Computed values

## AsIn4P3 in #156
HSE06 results
volume per atom: 26 Å3/atom

## RbNaTe in P4/nmm
PBEsol results
n∞ (orientational average): 2.083

## As2BiY3 in #164
PBEsol results
volume per atom: 26 Å3/atom

## PtIr2Cu3 intermetallic in #187, ε_biax = +2.25% in the (0001) plane
rev-vdW-DF2 results
density of states within about 0.2 eV of the Fermi energy: 1.232 states/eV per atom
half-trace of the in-plane stress tensor (compression negative): 9.040 GPa

## GeO3Sn in #148
v2-sregTM results
calculated energy gap: 2.9 eV

## niobium gold carbide (Nb2AuC) in #194
LDA results
enthalpy of formation: -0.5 eV atom⁻¹

## lutetium platinum germanide (LuPtGe3) in #107, at the lattice parameters of LaPtGe3
r²SCAN-L results
density of states within about 0.2 eV of the Fermi energy: 0.297 states/eV per atom

## B2GaInN4 in #38
LDA results
volume per atom: 9 Å3/atom